First-principles data

- CsKF2 [P4/mmm]: DFT-PBEsol shear modulus (Hill average) 13.13 GPa, Young's modulus (Hill average) 34.13 GPa, highest zone-centre vibration of the computed cell 205.1 cm⁻¹, Poisson's ratio (Hill average) 0.299, longitudinal speed of sound in a polycrystal 3.498 km/s, transverse speed of sound in a polycrystal 1.871 km/s
- Cu2ZnGeTe4 [I-42m]: PET-OMAD-S (machine-learned potential) shear modulus (Hill average) 21.98 GPa, Young's modulus (Hill average) 58.07 GPa, elastic constant C11 72.65 GPa, elastic constant C12 44.74 GPa, elastic constant C13 44.86 GPa, elastic constant C33 71.66 GPa
- Nb6InSn [Pm-3]: PET-OMAD-S (machine-learned potential) (remark: doubtful: the cell is unstable against strain in DFT) shear modulus (Hill average) 37.21 GPa, Young's modulus (Hill average) 103.1 GPa, Poisson's ratio (Hill average) 0.385, longitudinal speed of sound in a polycrystal 4.703 km/s, transverse speed of sound in a polycrystal 2.031 km/s, elastic Debye temperature 259.7 K
- TlLiSe₂ [No. 122]: DFT-PBEsol shear modulus (Hill average) 11.29 GPa, Young's modulus (Hill average) 30.16 GPa, elastic constant C11 36.71 GPa, elastic constant C12 24.97 GPa, elastic constant C13 27.24 GPa
- scheelite-type WSrO₄: PET-OMAD-S (machine-learned potential) shear modulus (Hill average) 30.34 GPa, Young's modulus (Hill average) 79.45 GPa, elastic constant C11 116.7 GPa, elastic constant C12 63.87 GPa, elastic constant C13 42.48 GPa, elastic constant C33 100.2 GPa